DFT results

rutile-structured SnO₂ (110) surface without adsorbates, etch step *OH + *OH → *O + H2O(g) (H2O forming from OH and a neighbouring OH; once the site has reacted with 2 HCl), 1.29 nm² supercell
functional: r²SCAN+rVV10
remark: sensitive to the slab's thickness
dipole change Δμ per cell along the outward surface normal (TS minus starting surface): -0.16 e Å
highest occupied eigenvalue of the reacted slab, referenced to the vacuum level, with no gas-phase products present: -8.01 eV
lowest unoccupied orbital energy ε_LUMO of the slab relative to E_vac (post-step, any volatile product removed): -6.84 eV
Δμ_⊥ per cell (outward positive, post-step minus pre-step surface, any gas product gone): -0.29 e Å

Si(001)-2×1 slab with Ge as its top layer and no other adsorbates, reaction CH2CH(CH3)2* → H* + CH2C(CH3)2(g) (β-hydride elimination; the group's β H atom goes to a surface Ge atom that is two bonds from its site) at the two atoms of one dimer (Ge-CH2CH(CH3)2 and Ge-H), 2.36 nm² surface cell
functional: r²SCAN+rVV10
remark: a state with two lone dangling bonds may have a lower, spin-polarized form
outward dipole of the supercell after the reaction and removal of any gaseous by-product, minus that of the pre-reaction surface: -0.17 e Å

Si(100)-(2×1):F with one F per dimer atom, etch step (*Si)2(*SiF)SiF + CF3(g) → (*Si)(*SiF)SiF(CF3) + *Si• (CF3• breaking the Si-Si back bond), 1.18 nm² supercell
functional: r²SCAN+rVV10
dipole change Δμ per cell along the outward surface normal (TS minus starting surface): 0.04 e Å
partial atomic charge (Hirshfeld) of the reacting C in the transition structure: 0.24 e
change in outward dipole moment per cell from the initial surface to the adsorbed products: -0.09 e Å

clean GaP(001)-2×4 with mixed dimers, reaction H2O(g) → OH* + H* (dissociative adsorption; OH goes to the Ga atom and H to the P atom) at the two atoms of one dimer (bare Ga and bare P), 2.36 nm² cell
functional: r²SCAN+rVV10
outward dipole change Δμ per cell (TS − initial surface): 0.06 e Å
change in the cell's outward dipole with the products adsorbed, from the surface before the step: -0.16 e Å

α-cristobalite SiO2(101) with 4.9 single silanols per nm², reaction Ta-O-H* + InMe3 → Ta-O-InMe2* + CH4 (next cycle's ligand exchange; following O-H* + TaCl5 → O-TaCl4* + HCl and then O-TaCl4* + H2O → O-TaCl3(OH)* + HCl and then O-TaCl3(OH)* + H2O → O-TaCl2(OH)2* + HCl and then O-TaCl2(OH)2* + H2O → O-TaCl(OH)3* + HCl and then O-TaCl(OH)3* + H2O → O-Ta(OH)4* + HCl; the grafted Ta is bonded to one O and one OH of the surface), 1.63 nm² cell
functional: r²SCAN+rVV10
outward dipole of the supercell after the reaction and removal of any gaseous by-product, minus that of the pre-reaction surface: 0.11 e Å

β-Si₃N₄(0001) with F and NH coverages of 6.0 and 6.0 nm⁻², etch step (*N)2SiF2 + HF(g) + H2O(g) → (*N)SiF3 + *NH + H2O(g) (HF breaking the Si-N back bond, with H2O as the proton's relay; once the site has reacted with 1 HF; the site also has a dative bond to *NH2), 1.50 nm² supercell
functional: r²SCAN+rVV10
remark: other bonds change too
Δμ_⊥ per cell (outward positive, post-step minus pre-step surface, any gas product gone): 0.09 e Å